The (101) face of GaKPo2 in I4/mcm, No. 140 (slab thickness = 11.0 Å) was studied in HISS (remark: doubtful: it includes the strain energy of another functional's geometry), where its surface energy per unit area equals 0.25 J m-2.
Within GGA-PBEsol, the (110) surface of Ag2TeS in Cmc21 (4.1 Å film) is found to have a surface energy per unit area of 0.29 J m-2.
Within TM, the (001) face of Au3Sc in Pmmn, No. 59 (slab thickness = 5.0 Å) is found to have a surface energy per unit area of 1.27 J m-2.
The (11-20) face of AuBi2Cu3Sn2 in P3m1, No. 156 (slab thickness = 4.3 Å) was studied in r²SCAN, where its surface energy per unit area equals 0.59 J m-2.
The (010) face of double perovskite La2MnNiO6 in P21/c, No. 14 (slab thickness = 8.1 Å) was studied in r²SCAN, where its surface energy per unit area equals 1.43 J m-2.
The (11-20) face of CrMo2N4V in P-6m2, No. 187 (slab thickness = 6.9 Å) was studied in mBEEF (remark: doubtful: it includes the strain energy of another functional's geometry), where its surface energy per unit area equals 2.52 J m-2.
Within GGA-PBEsol, the (100) face of BiGa2Sn2 in P4/mbm, No. 127 (slab thickness = 8.6 Å) is found to have a surface energy per unit area of 0.47 J m-2.
The (110) surface of MgYNiCu in F-43m (6.9 Å film) was studied in GGA-PBEsol, where its surface energy per unit area equals 1.20 J m-2.
The (110) face of ORuZr3 in Cmcm, No. 63 (slab thickness = 12.6 Å) was studied in r²SCAN, where its surface energy per unit area equals 1.95 J m-2.
Within r²SCAN, the (110) face of S4SnZr in Imma, No. 74 (slab thickness = 7.7 Å) is found to have a surface energy per unit area of 0.43 J m-2.
The (010) face of InLaPo2 in Amm2, No. 38 (slab thickness = 8.9 Å) was studied in HSE06, where its surface energy per unit area equals 0.50 J m-2.
The (110) face of In4Rh5Zr in P4/mmm, No. 123 (slab thickness = 9.2 Å) was studied in GGA-PBEsol, where its surface energy per unit area equals 1.29 J m-2.
The (11-20) face of AgIn2Ni2 in P3m1, No. 156 (slab thickness = 6.4 Å) was studied in PET-OMat-S (machine-learned potential), where its surface energy per unit area equals 0.94 J m-2.
Within GGA-PBEsol, the (010) face of ordered Sc0.5In0.5N in Pmc21, No. 26 (slab thickness = 12.2 Å) is found to have a surface energy per unit area of 1.37 J m-2.
The (10-10) face of IrPd2Te6 in P-31m, No. 162 (slab thickness = 18.5 Å) was studied in LDA (remark: doubtful: it includes the strain energy of another functional's geometry), where its surface energy per unit area equals 0.85 J m-2.
Within HSE06, the (001) face of Ca3Y in P4/nmm, No. 129 (slab thickness = 21.5 Å) (remark: doubtful: it includes the strain energy of another functional's geometry) is found to have a surface energy per unit area of 0.46 J m-2.
The (100) face of NiSiZr in Imm2, No. 44 (slab thickness = 7.8 Å) was studied in MS1 (remark: doubtful: it includes the strain energy of another functional's geometry), where its surface energy per unit area equals 2.29 J m-2.
Within vdW-DF2, the (100) face of CdMg2O4Zn in I-42m, No. 121 (slab thickness = 11.8 Å) (remark: doubtful: it includes the strain energy of another functional's geometry) is found to have a surface energy per unit area of 2.26 J m-2.
The (100) face of Pt4Si3Sr2 in I-4m2, No. 119 (slab thickness = 4.1 Å) was studied in HSEsol (remark: doubtful: it includes the strain energy of another functional's geometry), where its surface energy per unit area equals 1.19 J m-2.
Within r²SCAN, the (010) face of Fe2Hf3Si4 in C2/m, No. 12 (slab thickness = 7.8 Å) (remark: doubtful: the reference from which the result counts may be unsound) is found to have a surface energy per unit area of 1.97 J m-2.
Within LDA, the (11-20) surface of ScInAl2N4 in P3m1 (6.6 Å film) (remark: doubtful: it includes the strain energy of another functional's geometry) is found to have a surface energy per unit area of 1.64 J m-2.
Within GGA-PBEsol, the (110) surface of GdP in Fm-3m (10.0 Å film) is found to have a surface energy per unit area of 1.58 J m-2.
Within LDA, the (010) surface of AgHgSI in P212121 (11.3 Å film) (remark: doubtful: it includes the strain energy of another functional's geometry) is found to have a surface energy per unit area of 0.19 J m-2.
The (010) face of C4HfMoTi2 in C2/m, No. 12 (slab thickness = 4.6 Å) was studied in PET-OMAD-S (machine-learned potential), where its surface energy per unit area equals 3.55 J m-2.
The (110) face of Ag2W5 in C2/m, No. 12 (slab thickness = 8.7 Å) was studied in GGA-PBEsol, where its surface energy per unit area equals 2.86 J m-2.
Within r²SCAN, the (110) face of Fe6Ni2PdPt in P4mm, No. 99 (slab thickness = 7.5 Å) is found to have a surface energy per unit area of 2.20 J m-2.
The (11-20) face of CoIr3Ru3 in R3m, No. 160 (slab thickness = 5.3 Å) was studied in r²SCAN (remark: doubtful), where its surface energy per unit area equals 2.99 J m-2.
The (10-10) face of Ga3IrY2 in P63/mmc, No. 194 (slab thickness = 4.7 Å) was studied in MACE-MPA-0 (machine-learned potential), where its surface energy per unit area equals 1.03 J m-2.
The (100) surface of ZnSeF in C2 (10.2 Å film) was studied in SevenNet-l3i5 (machine-learned potential), where its surface energy per unit area equals 0.24 J m-2.
The (110) face of LiMgPdSn in F-43m, No. 216 (slab thickness = 6.8 Å) was studied in r2SCAN+rVV10 (remark: doubtful: it includes the strain energy of another functional's geometry), where its surface energy per unit area equals 1.08 J m-2.
The (010) surface of Y2Rh2Zn in Immm (11.6 Å film) was studied in OFR2 (remark: doubtful: it includes the strain energy of another functional's geometry), where its surface energy per unit area equals 1.54 J m-2.
Within HSE06, the (11-20) face of Ge4S2SnTe3 in R3m, No. 160 (slab thickness = 6.1 Å) (remark: doubtful: it includes the strain energy of another functional's geometry) is found to have a surface energy per unit area of 0.29 J m-2.